First-principles data

According to r2SCAN meta-GGA, Mg3TaPd12 (space group P4/mmm) has a (ρλ)_max (worst transport axis) of 18.0 ×10⁻¹⁶ Ω m².